Calculated properties

Compound & Case & Theory & Remark & Result \\
\hline
bare Ge(100), with buckled dimers (p(2×2)) & reaction SiCl4 → SiCl3* + Cl* (dissociative adsorption), 1.28 nm² cell & RPBE//r2SCAN+rVV10 & not checked against measurements & adsorption energy before reaction (negative if bound) 0.32 eV; reaction energy with the separated reactants as the zero of energy, to the product -0.57 eV; reaction energy relative to the separated reactants, product at the best site found -0.74 eV \\
otherwise H-terminated Ge(001)-(2×1) & reaction B2H6(g) → BH3* + BH3(g) (dissociative adsorption; one BH3 stays on the Ga atom) at the two atoms of one dimer (bare Ge and bare Ga), 2.56 nm² cell & HSE06-D3(BJ)//r2SCAN+rVV10 & not checked against measurements & adsorption energy before reaction (negative if bound) -0.44 eV; reaction energy ΔE, separated reactants → separated products 0.66 eV \\
clean Ru(0001) & reaction CCTBA → CO* + C11H10Co2O5* (dissociative adsorption), 1.01 nm² cell & r2SCAN+rVV10 & not checked against measurements & adsorption energy before reaction (negative if bound) -0.92 eV; reaction energy with the separated reactants as the zero of energy, to the product -3.91 eV; reaction energy relative to the separated reactants, product at the best site found -6.70 eV \\
clean Ni(111) & etch step CH3Cl(g) → CH3 (on 3 Ni) + Cl (on 3 Ni) (CH3Cl breaking its C-Cl bond), 0.83 nm² cell & r2SCAN+rVV10 & not checked against measurements & adsorption energy before reaction (negative if bound) -0.59 eV; reaction energy with the separated reactants as the zero of energy -2.39 eV \\
(101) face of α-cristobalite (SiO$_2$) bearing 4.9 single silanols (≡Si–OH) per square nanometre & reaction O-GaMe2* + tBuOH → O-GaMe(OtBu)* + CH4 (co-reactant's ligand exchange; following O-H* + GaMe3 → O-GaMe2* + CH4; the grafted Ga is bonded to one O and one OH of the surface), 1.63 nm² cell & rev-vdW-DF2//r2SCAN+rVV10 & not checked against measurements & reactant adsorption energy (negative if bound) -0.98 eV; overall reaction energy ΔE (isolated reactants → isolated products) -0.68 eV; energy of reaction ΔE$_r$ at the most favourable site studied (reactants and products both separated) -1.22 eV; energy of the adsorbed products relative to the separated reactants, prior to desorption -0.90 eV; energy required to desorb the gaseous product 0.22 eV \\
(110) surface of diamond covered with hydrogen except at the reaction site & reaction C2H4(g) → C2H4* (addition to dangling bonds; one C atom bonds to each site) at two top atoms that face each other across a trough (bare C and bare C), 1.07 nm² cell & r2SCAN+rVV10 & not checked against measurements & adsorption energy before reaction (negative if bound) -0.18 eV; reaction energy with the separated reactants as the zero of energy, to the product -3.55 eV \\
otherwise adsorbate-free AlN(10$\bar{1}$0) surface & reaction Ga(C2H5)3(g) + NH2* → NH(Ga(C2H5)2)* + C2H6(g) (exchange with a surface group; the two bonds swap partners) at a surface Al atom, a neighbouring N bears H, 1.23 nm² cell & HSE06-D3(BJ)//r2SCAN+rVV10 & not checked against measurements & adsorption energy before reaction (negative if bound) -2.43 eV; reaction energy ΔE, separated reactants → separated products -1.93 eV; ΔE$_{rxn}$ from the separated reactants to the adsorbed products, prior to desorption -2.25 eV; ΔE$_{des}$ of the gaseous product 0.31 eV \\
bare α-Al2O3(0001) & reaction Zr(NEtMe)4 → Zr(NEtMe)3* + NEtMe* (dissociative adsorption), 1.37 nm² cell & rev-vdW-DF2//r2SCAN+rVV10 & not checked against measurements & reactant adsorption energy (negative if bound) -5.98 eV; E$_{rxn}$ of the product vs. separated reactants -5.40 eV; ΔE from the isolated reactants to the product at the lowest-energy site found -5.90 eV \\
hydroxylated bixbyite In$_2$O$_3$(111) with 3.4 bridging OH/nm² & reaction OH* + tBuOH → OtBu* + H2O (surface group's replacement), 1.78 nm² cell & r2SCAN+rVV10 & not checked against measurements & adsorption energy before reaction (negative if bound) -1.36 eV \\
Si(100)-(2×1) fully covered by NH$_2$–Si–Si–H dimers, all oriented the same way within the row & etch step (*Si)2(*SiH)Si(NH2) + HBr(g) → (*Si)2(*SiH)SiBr + NH3(g) (HBr replacing NH2), 1.18 nm² cell & RPBE//r2SCAN+rVV10 & not checked against measurements; a proton is already shared or passed in the adsorbed state & reactant adsorption energy (negative if bound) -0.50 eV \\
β-ZrF4(100) & ligand transfer F* + HBr → Br* + HF, which hands Br to a top Zr atom (originally bonded to 6 F), 1.54 nm² cell & rev-vdW-DF2//r2SCAN+rVV10 & not checked against measurements & adsorption energy before reaction (negative if bound) -0.46 eV; overall reaction energy, separated reactants to separated products 0.28 eV; ΔE$_{rxn}$ (separated reactants → adsorbed products, before desorption) -0.09 eV; energy change on desorption of the gaseous product 0.36 eV \\
H-covered 4H-SiC(000-1) & reaction CH4(g) + H* → CH3* + H2(g) (exchange with a surface group; the two bonds swap partners) at a surface C atom, 0.98 nm² cell & rev-vdW-DF2//r2SCAN+rVV10 & not checked against measurements & reactant adsorption energy (negative if bound) -0.12 eV; overall reaction energy ΔE (isolated reactants → isolated products) 0.67 eV; energy of the adsorbed products relative to the separated reactants, prior to desorption 0.62 eV; energy required to desorb the gaseous product 0.05 eV \\